{"formula": "aqueous Si-C bond breaking with water as the reactant (Si(OH)3-CH2Si(OH)3 cluster for SiC or SiCO)", "case": "+3 explicit H2O, pure H2O, associative", "xc": "r2SCAN-D4/SMD//B3LYP-D4", "remark": "this method missed its lab check; in ωB97M-V/SMD it lies below a neighboring minimum, so is no barrier from that side", "Gibbs energy of the first transition state relative to the separated reactants (Si-O forms and 2 H transfers, 25 °C) [kJ/mol]": 78.4}
{"formula": "Si-H bond oxidation by H2O2 in aqueous solution, SiH2(NH2)-H cluster model of hydrogen-rich nitride or polysilazane", "case": "3 extra explicit H2O, [etchant] = 1 M, multistep oxidation pathway", "xc": "PBE0-D3(BJ)/SMD//B3LYP-D4", "remark": "this method missed its lab check; no saddle was found, so a constrained structure stands in for it", "Gibbs energy of the first transition state relative to the separated reactants (Si-O forms, 25 °C) [kJ/mol]": 63.5}
{"formula": "the aqueous cleavage of the Ge-O bond of Ge(GeH3)3-OGeH3 (a cluster model of germanium's native oxide) by HCl", "case": "3 further explicit waters, etchant at 1 mol/L, its parts already together, associative path", "xc": "ωB97M-V/C-PCM//B3LYP-D4", "remark": "this method missed its lab check; no saddle was found, so a constrained structure stands in for it", "Gibbs energy of the first transition state relative to the separated reactants (Ge-Cl forms, 25 °C) [kJ/mol]": 31.3, "Gibbs energy of the second transition state relative to the separated reactants (Ge-O breaks, 25 °C) [kJ/mol]": -12.6}
{"formula": "HO2⁻ cleavage of the Si–N bond in Si(NH2)F2–N(SiH3)2 (Si3N4 cluster model) in aqueous solution, without O–O bond scission", "case": "plus 3 explicit H2O, etchant conc. 1 M, proceeding associatively", "xc": "r2SCAN-D4/SMD//B3LYP-D4", "remark": "this method missed its lab check; no saddle was found, so a constrained structure stands in for it", "Gibbs energy of the first transition state relative to the separated reactants (Si-O forms, 25 °C) [kJ/mol]": 23.8}
{"formula": "the aqueous cleavage of the Si-H bond of SiH2(OH)-H by water", "case": "3 further explicit waters, in pure water, associative path", "xc": "ωB97M-V/C-PCM//B3LYP-D4", "remark": "this method missed its lab check; in ωB97M-V/SMD it lies below a neighboring minimum, so is no barrier from that side", "Gibbs energy of the first transition state relative to the separated reactants (Si-O forms and 2 H transfers, 25 °C) [kJ/mol]": 99.9}
{"formula": "the aqueous cleavage of the Si-O bond of SiF2-O in the ring SiF2O(SiH2O) (a cluster model of strained SiO2) by water (helped by H3PO4)", "case": "3 further explicit waters, etchant at 1 mol/L, associative path", "xc": "PBE0-D3(BJ)/SMD//B3LYP-D4", "remark": "this method missed its lab check; no saddle was found, so a constrained structure stands in for it; in ωB97M-V/SMD it lies below a neighboring minimum, so is no barrier from that side", "Gibbs energy of the first transition state relative to the separated reactants (Si-O forms, 25 °C) [kJ/mol]": 25.8}
{"formula": "F⁻-induced Si–O bond scission in Si(OSiH3)(CH3)2–OSiH3 (low-k SiCOH cluster model) in aqueous solution", "case": "plus 3 explicit H2O, etchant conc. 1 M, proceeding associatively", "xc": "ωB97M-V/SMD//B3LYP-D4", "remark": "this method missed its lab check; no saddle was found, so a constrained structure stands in for it; in ωB97M-V/SMD it lies below a neighboring minimum, so is no barrier from that side", "Gibbs energy of the first transition state relative to the separated reactants (Si-F forms, 25 °C) [kJ/mol]": 58.5}
{"formula": "Si–H oxidation in SiH(SiH3)2–H (Si cluster model) by H2O2(aq)", "case": "4 extra explicit H2O, [etchant] = 1 M, multistep oxidation pathway", "xc": "DLPNO-CCSD(T)/CBS//B3LYP-D4 plus ωB97M-V/SMD solvation", "remark": "this method missed its lab check; in ωB97M-V/SMD it lies below a neighboring minimum, so is no barrier from that side", "Gibbs energy of the first transition state relative to the separated reactants (Si-O forms and 2 H transfers, 25 °C) [kJ/mol]": 111.3}
{"formula": "aqueous cleavage of the Si-O bond of Si(CH3)2-O in the ring Si(CH3)2O(SiH2O) (a cluster model of a low-k organosilicate) by F⁻", "case": "plus 3 explicit H2O, etchant conc. 1 M, proceeding associatively", "xc": "LC-ωPBE-D3(BJ)/SMD//B3LYP-D4", "remark": "this method missed its lab check", "Gibbs energy of the first transition state relative to the separated reactants (Si-F forms, 25 °C) [kJ/mol]": 40.1, "Gibbs energy of the intermediate relative to the separated reactants (adduct, 25 °C) [kJ/mol]": 15.3, "Gibbs energy of the second transition state relative to the separated reactants (Si-O breaks, 25 °C) [kJ/mol]": 20.7, "Gibbs energy of the product complex relative to the separated reactants (25 °C) [kJ/mol]": -51.8}
{"formula": "aluminum silicate model compound Si(OH)3-OAl(OH)2(H2O) undergoing Si–O cleavage by HF2⁻ in aqueous medium", "case": "plus 3 explicit H2O, etchant conc. 1 M, proceeding associatively", "xc": "PBE0-D3(BJ)/SMD//B3LYP-D4", "remark": "this method missed its lab check; includes the metal's uptake of water; the metal may hold too few waters; forms with a further bridge, which can be much lower, were left out", "Gibbs energy of the first transition state relative to the separated reactants (Si-F forms, 25 °C) [kJ/mol]": 25.1, "Gibbs energy of the first intermediate relative to the separated reactants (adduct, 25 °C) [kJ/mol]": 23.2}
{"formula": "aqueous In-P scission with OH⁻ as the etching species (In(OH)2(H2O)-PH2 cluster for InP)", "case": "3 additional explicit water molecules, 1 M etchant, hydrolysis", "xc": "DLPNO-CCSD(T)/CBS//B3LYP-D4 plus ωB97M-V/SMD solvation", "remark": "this method missed its lab check; includes the metal's uptake of water; the metal may hold too few waters", "Gibbs energy of the first transition state relative to the separated reactants (In-P breaks, 25 °C) [kJ/mol]": 70.1, "Gibbs energy of the intermediate relative to the separated reactants (with the bond broken and no new group other than water on the metal, 25 °C) [kJ/mol]": 55.2}
{"formula": "oxidation of the Ge-Ge bond of cluster-model germanium, GeH(GeH3)(OH)-GeH3, by H2O2 with added HF in water", "case": "3 additional explicit water molecules, 1 M preassociated etchant, stepwise oxidation", "xc": "ωB97M-V/SMD//B3LYP-D4", "remark": "this method missed its lab check; no saddle was found, so a constrained structure stands in for it", "Gibbs energy of the first transition state relative to the separated reactants (Ge-O forms and H transfer, 25 °C) [kJ/mol]": 61.4}
{"formula": "B–O bond cleavage in B(OH)F-OSi(OH)3 (a borosilicate glass cluster model) by H2PO4⁻ in aqueous solution", "case": "plus 3 explicit H2O, etchant conc. 1 M, proceeding associatively", "xc": "LC-ωPBE-D3(BJ)/SMD//B3LYP-D4", "remark": "this method missed its lab check; no saddle was found, so a constrained structure stands in for it", "Gibbs energy of the first transition state relative to the separated reactants (B-O forms, 25 °C) [kJ/mol]": 12.4}
{"formula": "oxidation of the Ge–Si bond in Ge(OH)3-SiH3 (a cluster model of SiGe) by aqueous H2O2 in the presence of HCl", "case": "3 additional explicit water molecules, 1 M preassociated etchant, stepwise oxidation", "xc": "PBE0-D3(BJ)/SMD//B3LYP-D4", "remark": "this method missed its lab check; no saddle was found, so a constrained structure stands in for it", "Gibbs energy of the first transition state relative to the separated reactants (Si-O forms, Ge-Si breaks and H transfer, 25 °C) [kJ/mol]": 29.7, "Gibbs energy of the third transition state relative to the separated reactants (Si-O breaks, 25 °C) [kJ/mol]": 22.0}
{"formula": "aqueous Si-Ge scission with HF2⁻ as the etching species (SiF3-Ge(GeH3)3 cluster for SiGe)", "case": "plus 3 explicit H2O, etchant conc. 1 M, proceeding associatively", "xc": "ωB97M-V/SMD//B3LYP-D4", "remark": "this method missed its lab check; no saddle was found, so a constrained structure stands in for it", "Gibbs energy of the first transition state relative to the separated reactants (Si-F forms, 25 °C) [kJ/mol]": 31.1}
{"formula": "oxidative attack of H2O2 on the In–N bond of the In(OH)2(H2O)–NH2 cluster model of InN in water", "case": "3 extra explicit H2O, [etchant] = 1 M, multistep oxidation pathway", "xc": "ωB97M-V/SMD//B3LYP-D4", "remark": "this method missed its lab check; includes the metal's uptake of water; the metal may hold too few waters", "Gibbs energy of the first transition state relative to the separated reactants (In-O forms and H transfer, 25 °C) [kJ/mol]": 22.2}